Computed values

DFT (r2SCAN) run on RuBi12O20 in R3, #146, neutral Bi vacancy defect, in the bismuth-rich limit finished: energy of formation = 1.48 eV
DFT (r2SCAN) run on B2 GaIr, neutral Ir vacancy defect, in the iridium-rich limit finished: energy of formation = -0.33 eV
hybrid DFT (HSE06) run on AlGaO3 in R3c, #161, neutral O vacancy defect, in the oxygen-rich limit finished: energy of formation = 5.67 eV
r2SCAN+U run on HfMnO3 in R-3, #148, neutral O vacancy defect, in the oxygen-rich limit finished: energy of formation = 6.68 eV
r2SCAN+rVV10 run on Mg4LiSbTe3 in R3m, #160, neutral Te vacancy defect, in the tellurium-rich limit finished: energy of formation = 4.00 eV
r2SCAN+rVV10 run on MnHgTe2 in P-4m2, #115, neutral Hg vacancy defect, in the mercury-rich limit finished: energy of formation = 1.95 eV
DFT (r2SCAN) run on La2AlIrO6 in P21/c, neutral O vacancy, O-rich finished: energy of formation = 4.27 eV
r2SCAN+U run on WAl2O6 in P4_2/mnm, #136, neutral O vacancy defect, in the oxygen-rich limit finished: energy of formation = 4.94 eV
DFT (r2SCAN) run on thallium iridate in Imma, #74, neutral O vacancy defect, in the oxygen-rich limit finished: energy of formation = 2.12 eV
DFT (r2SCAN) run on Ti4Cu3YO12 in Im-3, #204, neutral O vacancy defect, in the oxygen-rich limit finished: energy of formation = 4.11 eV
r2SCAN+rVV10 run on ZnAl2Se4 in I-4, neutral Zn vacancy, Zn-rich finished: energy of formation = 3.79 eV
DFT (r2SCAN) run on ordered Sn0.25Ge0.5Si0.25 in Cmcm, #63, neutral Sn vacancy defect, in the tin-rich limit finished: energy of formation = 3.38 eV
DFT (r2SCAN) run on Hf8CuAu3 in P4/mmm, neutral Cu vacancy, Cu-rich finished: energy of formation = 1.34 eV
DFT (r2SCAN) run on BaCa4S5 in I4/mmm, neutral S vacancy, S-rich finished: energy of formation = 4.37 eV
HSE06+D3 run on Bi2Sr4S7 in R-3m, #166, neutral S vacancy defect, in the sulfur-rich limit finished: energy of formation = 2.16 eV
DFT (r2SCAN) run on Al17Ir19Si25 in Imm2, #44, neutral Ir vacancy defect, in the iridium-rich limit finished: energy of formation = 0.23 eV